DFT results

Q: What does HSE06 + SOC give for electrons in the conduction band of rubidium hexachlorostannate (Fm-3m, No. 225)?
A: The maximum PF/τ at 300 K is 2.8 ×10¹⁰ W/(m K² s), the maximum PF/τ at 600 K is 7.5 ×10¹⁰ W/(m K² s) and the maximum PF/τ at 900 K is 13 ×10¹⁰ W/(m K² s).

Task: estimate the r²SCAN + SOC result for electrons in Sr2GaGeN (P21/m) (remark: The undoped crystal's own electrons and holes change the coefficient by 10 μV/K or more up to 10¹⁸ per cm³ at 300 K, up to 10²⁰ at 600 K and up to 10²⁰ at 900 K, and the second set's often at heavier doping and lower temperature too. Those values, of which some even have their sign reversed, hang on the gap, and on giving electrons and holes the same relaxation time. r2SCAN usually makes a gap too narrow. HSE06 gives these bands a gap of 0.50 eV).
Answer: maximum PF/τ at 300 K 11 ×10¹⁰ W/(m K² s), maximum PF/τ at 600 K 25 ×10¹⁰ W/(m K² s) and maximum PF/τ at 900 K 37 ×10¹⁰ W/(m K² s)

Task: estimate the r²SCAN + SOC result for electrons in GeAs2O7 (P-1).
Answer: maximum PF/τ at 300 K 2.8 ×10¹⁰ W/(m K² s), maximum PF/τ at 600 K 7.6 ×10¹⁰ W/(m K² s) and maximum PF/τ at 900 K 14 ×10¹⁰ W/(m K² s)

Q: What does HSE06 + SOC give for p-type carriers in Sr3Mg2Cu2Sb4 (P-3m1, No. 164)?
A: The peak relaxation-time-normalized power factor at 600 K with S at least 100 μV K⁻¹ in absolute value is 5.5 ×10¹⁰ W/(m K² s) and the peak relaxation-time-normalized power factor at 900 K with S at least 100 μV K⁻¹ in absolute value is 11 ×10¹⁰ W/(m K² s).